First-principles data

LDA+SOC predicts that tetragonal PbSiP2 (space group I-42d) has a density of states N(E) averaged over approximately EF ± 0.2 eV of 0.042 states/eV per atom. PBEsol predicts that PuTl3 (space group Pm-3m) (+4.5% biaxial strain in the (111) plane) has a density of states N(E) averaged over approximately EF ± 0.4 eV of 1.915 states/eV per atom, a largest single-site spin moment (m_max) of 5.394 μB and an avg. in-plane stress (+ = tension) of 3.825 GPa. LDA predicts that rhombohedral K3AlF6 (space group R-3) has an energy difference ΔE with respect to the Fm-3m phase of -21.52 meV per atom. PBEsol gives Y4Ir7Si6 (space group Im-3m) a formation enthalpy of -1.06 eV per atom. TM gives monoclinic CdHg3Ge2Si2P8 (space group C2) (remark: doubtful: it includes the strain energy of another functional's geometry) a formation enthalpy of 0.09 eV per atom. PBEsol predicts that orthorhombic Mo5Ag3 (space group Cmm2) has a formation enthalpy of 0.26 eV per atom. PBEsol predicts that triclinic Cu4ZnGe (space group P-1) (remark: doubtful: it relaxed to a cell whose proportions differ from the given one's by over 8%) has a formation enthalpy of -0.02 eV per atom. r2SCAN gives β-Ga2O3 a shortest Ga–X distance (X any atom) of 1.840 Å. HSE06 gives trigonal RaMgSbH (space group P3m1) a mean atomic volume of 27.1 A^3/atom. LDA predicts that AuNi2InSb (space group P3m1) has a calculated Eg of 0.00 eV. SevenNet-0 (machine-learned potential) gives rhombohedral BaBi2Al2O7 (space group R32) (-2% [0001] uniaxial strain) a ΔE vs. the undeformed cell of 1.530 meV per atom and a longitudinal stress in uniaxial tension (+) or compression (−) of -1.324 GPa. HSE06 gives monoclinic Ca4AgPd3Zn2 (space group C2) a density of states N(E) averaged over approximately EF ± 0.2 eV of 0.377 states/eV per atom.